DFT results

ordered In0.5Ga0.5N [P-4m2], +2% biaxial strain in the (100) plane / GFN1-xTB (tight binding) / E_strained − E_unstrained 5.699 meV atom⁻¹ / avg. in-plane stress (+ = tension) 3.070 GPa
rutile HfO2 [P42/mnm], +2% biaxial strain in the (001) plane, other dimensions held / LAK / E_strained − E_unstrained 12.96 meV atom⁻¹ / avg. in-plane stress (+ = tension) 8.882 GPa
InGaS2Se [Cmc21], -2.25% uniaxial strain along [010], other dimensions held / SevenNet-0+D3(BJ) (machine-learned potential) / E_strained − E_unstrained 1.348 meV atom⁻¹ / stress along the uniaxial loading direction (positive for tension) -0.875 GPa
BaAg2TiF8 [P2/m], +1.5% biaxial strain in the (100) plane / DFT (PBEsol) / E_strained − E_unstrained 1.347 meV atom⁻¹ / avg. in-plane stress (+ = tension) 0.981 GPa
silicon carbide [P42/mnm], -1.6% biaxial strain in the (001) plane / GFN1-xTB (tight binding) / E_strained − E_unstrained 7.349 meV atom⁻¹ / avg. in-plane stress (+ = tension) -6.261 GPa
TaCr2Mn [F-43m], +1.2% biaxial strain in the (111) plane / PET-OMat-S (machine-learned potential) / E_strained − E_unstrained 3.572 meV atom⁻¹ / avg. in-plane stress (+ = tension) 3.725 GPa
trigonal barium disilicide [P-3m1], -2.25% biaxial strain in the (11-20) plane / MACE-MPA-0 (machine-learned potential) / E_strained − E_unstrained 7.272 meV atom⁻¹ / avg. in-plane stress (+ = tension) -2.049 GPa
Ga3AlP2As2 [P3m1], +2.4% uniaxial strain along [1-100] / MACE-MPA-0 (machine-learned potential) / E_strained − E_unstrained 4.046 meV atom⁻¹ / stress along the uniaxial loading direction (positive for tension) 2.438 GPa
KNaBa2Br6 [R3], -0.75% biaxial strain in the (0001) plane / DFT (PBEsol) / E_strained − E_unstrained 0.282 meV atom⁻¹ / avg. in-plane stress (+ = tension) -0.157 GPa
Ti4Ni4In2BiSb [I-4], -1.5% biaxial strain in the (001) plane, other dimensions held / SOGGA11 / E_strained − E_unstrained 7.851 meV atom⁻¹ / avg. in-plane stress (+ = tension) -4.085 GPa
trigonal selenium [P3121], -3% biaxial strain in the (10-10) plane / PBEsol+D3(BJ) / E_strained − E_unstrained 12.58 meV atom⁻¹ / avg. in-plane stress (+ = tension) -2.804 GPa
HgSc2Se2Te2 [C2], +1.5% biaxial strain in the (001) plane / N12 / E_strained − E_unstrained 1.474 meV atom⁻¹ / avg. in-plane stress (+ = tension) 0.550 GPa
Cd2HgZnS4 [R3m], +3% uniaxial strain along [1-100], other dimensions held / PET-OMat-S (machine-learned potential) / E_strained − E_unstrained 5.561 meV atom⁻¹ / stress along the uniaxial loading direction (positive for tension) 2.342 GPa
NiGaO3 [P63/mmc], +1% biaxial strain in the (11-20) plane / SevenNet-0 (machine-learned potential) / E_strained − E_unstrained 0.711 meV atom⁻¹ / avg. in-plane stress (+ = tension) 1.100 GPa
Sb2Se2Te [R-3m], -3% uniaxial strain along [0001], other dimensions held / r²SCAN+D3(BJ) / E_strained − E_unstrained 3.689 meV atom⁻¹ / stress along the uniaxial loading direction (positive for tension) -1.422 GPa
In5NP4 [R3m], -1.5% uniaxial strain along [0001] / GFN1-xTB (tight binding) / E_strained − E_unstrained 1.453 meV atom⁻¹ / stress along the uniaxial loading direction (positive for tension) -1.250 GPa
CaS3 [Aea2], -1.5% biaxial strain in the (001) plane / GAM / E_strained − E_unstrained 1.794 meV atom⁻¹ / avg. in-plane stress (+ = tension) -0.772 GPa
Hf2TiN2 [R-3m], +3.38% shear strain between [0001] and [1-100] / DFT (r2SCAN) / E_strained − E_unstrained 5.927 meV atom⁻¹ / shearing stress (τ) 4.097 GPa
chalcopyrite CdSnAs2 [I-42d], -1.5% biaxial strain in the (100) plane, other dimensions held / PET-OMat-S (machine-learned potential) / E_strained − E_unstrained 4.129 meV atom⁻¹ / avg. in-plane stress (+ = tension) -1.573 GPa
NaAg3ZrSe4 [P-43m], -1% biaxial strain in the (111) plane / PET-OMAD-S (machine-learned potential) / E_strained − E_unstrained 0.411 meV atom⁻¹ / avg. in-plane stress (+ = tension) -0.267 GPa
zinc-blende HgSe [F-43m], -1.5% uniaxial strain along [111], other dimensions held / DFT (PBEsol) / E_strained − E_unstrained 1.676 meV atom⁻¹ / stress along the uniaxial loading direction (positive for tension) -1.217 GPa
Mg2Zn3Te5 [I-4m2], +0.75% uniaxial strain along [110] / r²SCAN+D4 / E_strained − E_unstrained 0.176 meV atom⁻¹ / stress along the uniaxial loading direction (positive for tension) 0.251 GPa
PbCdSn2Se4 [Pmmm], +1.12% shear strain between [100] and [010] / sX-LDA / E_strained − E_unstrained 0.135 meV atom⁻¹ / shearing stress (τ) 0.207 GPa
MgZn2O3 [I-4m2], -1% biaxial strain in the (001) plane / DFT (r2SCAN) / E_strained − E_unstrained 0.773 meV atom⁻¹ / avg. in-plane stress (+ = tension) -1.036 GPa
Al3NPAs [P3m1], +1% biaxial strain in the (11-20) plane / DFT (PBEsol) / E_strained − E_unstrained 1.763 meV atom⁻¹ / avg. in-plane stress (+ = tension) 1.518 GPa
La2O2Se [I4/mmm], +1% biaxial strain in the (001) plane, other dimensions held / MS1 / E_strained − E_unstrained 2.260 meV atom⁻¹ / avg. in-plane stress (+ = tension) 1.938 GPa
molybdenum phosphide [P-6m2], +2.4% shear strain between [11-20] and [0001] / PET-OMAD-S (machine-learned potential) / E_strained − E_unstrained 4.023 meV atom⁻¹ / shearing stress (τ) 3.855 GPa
wurtzite indium nitride [P63mc], -2.4% uniaxial strain along [11-20], other dimensions held / GFN1-xTB (tight binding) / E_strained − E_unstrained 3.766 meV atom⁻¹ / stress along the uniaxial loading direction (positive for tension) -2.937 GPa
NaRa2O6Br [Fm-3m], -1% biaxial strain in the (001) plane / LAK / E_strained − E_unstrained 1.560 meV atom⁻¹ / avg. in-plane stress (+ = tension) -1.415 GPa
Ga2Al3P4As [Imm2], -1.2% biaxial strain in the (010) plane / DFT (LDA) / E_strained − E_unstrained 3.424 meV atom⁻¹ / avg. in-plane stress (+ = tension) -2.197 GPa
Sn2HfSiO6 [R3], -2% biaxial strain in the (0001) plane / r²SCAN+rVV10 / E_strained − E_unstrained 10.30 meV atom⁻¹ / avg. in-plane stress (+ = tension) -5.587 GPa
BaCaMgTe3 [Cmcm], +1.5% biaxial strain in the (100) plane / DFT (r2SCAN) / E_strained − E_unstrained 2.133 meV atom⁻¹ / avg. in-plane stress (+ = tension) 0.632 GPa